rev-vdW-DF2 predicts that Al(N(CH3)2)3(ad) + RhCl3(ad) → Al(N(CH3)2)3Cl(ad) + RhCl2(ad) on RhAl(110) (Al/Rh-terminated) (remark: this method puts whole depositions too far uphill) has a reaction energy at infinite separation of the adsorbed species of -0.72 eV.

rev-vdW-DF2 predicts that the reaction CNH2* → NH2* + C* on Co/Si-terminated CoSi(100) (remark: not checked against measurements; the surface itself rearranges) has a reaction energy at infinite separation of the adsorbed species of 0.01 eV.

r2SCAN+rVV10//rev-vdW-DF2 predicts that the reaction Ru(dmpd)* + O* → Ru* + CH3C(CH2)CHC(CH2)(CH3)O* on Ru(10-15) (dmpd: 2,4-dimethylpentadienyl) (remark: this method puts whole depositions too far uphill) has a reaction energy at infinite separation of the adsorbed species of 1.68 eV.

RPBE//rev-vdW-DF2 predicts that the reaction Al(CH3)(Cp)* → Al(CH3)* + (Cp)* on Al/Ni-terminated NiAl(110) (remark: this method puts whole depositions too far uphill) has a reaction energy at infinite separation of the adsorbed species of 0.10 eV.

optB88-vdW//rev-vdW-DF2 gives the reaction Hf(Cp)* + H* → Hf* + CpH* on Si-terminated HfSi(210) (axes b < c < a) (remark: this method puts whole depositions too far uphill) a reaction energy at infinite separation of the adsorbed species of 2.16 eV.

RPBE//rev-vdW-DF2 predicts that the reaction CH* → C* + H* on Si-terminated IrSi(011) (axes b < a < c) (remark: not checked against measurements) has a reaction energy at infinite separation of the adsorbed species of 0.65 eV.

optB88-vdW//rev-vdW-DF2 predicts that SiF3I* → SiF3* + I* on the Si-terminated C54-TiSi2(111) surface (remark: not checked against measurements) has a reaction energy at infinite separation of the adsorbed species of -0.88 eV.

HSE06-D3(BJ)//r2SCAN+rVV10 predicts that the reaction O-[C3H9Si]* + HfCl4 → O-HfCl3* + [C3H9Si]Cl at a full inhibitor layer of (dimethylamino)trimethylsilane (bound by SiMe3(NMe2) + H* → SiC3H9* + C2H7N; 3.9 per nm²) on amorphous Ta2O5 with 4.7×10¹⁴ OH/cm² (in-plane cell area 1.27 nm²) (remark: not checked against measurements; one patch of a glass that a learned potential made; the slab has a lower form) has a reaction energy to the adsorbed products, relative to the separated reactants of 0.57 eV and an overall reaction energy, separated reactants to separated products of -0.01 eV.

optB88-vdW//rev-vdW-DF2 gives the reaction Mo((CH3)3CNH)(NH2)* → Mo((CH3)3CNH2)(NH)* on Mo/N-terminated β-Mo2N(001) (remark: this method puts whole depositions too far uphill; the program warned about an electronic state) a reaction energy at infinite separation of the adsorbed species of 1.03 eV.

RPBE//rev-vdW-DF2 gives the reaction PtF6* + Si* → PtF5* + SiF* on Si-terminated PtSi(011) (axes b < a < c) (remark: this method puts whole depositions too far uphill) a reaction energy at infinite separation of the adsorbed species of -1.92 eV.

r2SCAN+rVV10 predicts that the reaction MoCl5 → MoCl5* (between the inhibitors) at a full inhibitor layer of butylamine (bound by BuNH2 → C4H10N* + ½ H2; 5.9 per nm²), less one molecule per cell, on bare Mo(110) (1.54 nm² cell) (remark: not checked against measurements) has a reaction energy to the adsorbed products, relative to the separated reactants of -5.34 eV.

optB88-vdW//r2SCAN+rVV10 predicts that the reaction C2H5S* + H2O → EtSH + OH* at a full inhibitor layer of ethanethiol (bound by EtSH → C2H5S* + ½ H2; 6.1 per nm²) on bare Cu(111) slab (in-plane cell area 1.48 nm²) (remark: r2SCAN+rVV10 missed its lab check on layers' densities and losses) has a reaction energy to the adsorbed products, relative to the separated reactants of 0.80 eV, an overall reaction energy, separated reactants to separated products of 1.71 eV, a reaction energy between isolated reactants and isolated products, surface annealed of 1.24 eV and a reaction energy for desorption of the gaseous product of 0.91 eV.

rev-vdW-DF2//r2SCAN+rVV10 gives the reaction MoCl5 → MoCl4* + Cl* at a full inhibitor layer of ethanol (bound by EtOH + OH* → C2H5O* + H2O; 5.9 per nm²), less one molecule per cell, on amorphous HfO2 with 6.7 OH per nm² (1.19 nm² cell) (remark: not checked against measurements; in the adsorbed product the ligand only bridges to the surface; one patch of a glass that a learned potential made; other bonds change too) a reaction energy to the adsorbed products, relative to the separated reactants of -0.39 eV.

RPBE//rev-vdW-DF2 predicts that the reaction CH2NH* → CH2N* + H* on Al-terminated RuAl(100) (remark: not checked against measurements) has a reaction energy at infinite separation of the adsorbed species of 0.16 eV.

rev-vdW-DF2//r2SCAN+rVV10 predicts that the etch step *TaCl3 + *Cl → TaCl4(g) (the Ta is an adatom, and takes Cl from the terrace) on Ta(110) whose terrace holds 4.9 Cl atoms per nm² (1.23 nm² slab cell) (remark: not checked against measurements) has a reaction energy to the adsorbed product in its lowest form found of 0.20 eV.

r2SCAN+rVV10 predicts that the reaction Ta(NMe2)5 → Ta(NMe2)4* + NMe2* (Ta(NMe2)5 = pentakis(dimethylamido)tantalum) on bare (100) face of TiN (in-plane cell area 1.16 nm²) (remark: not checked against measurements) has an E(adsorbed products) − E(separated reactants), with the surface annealed of -1.79 eV.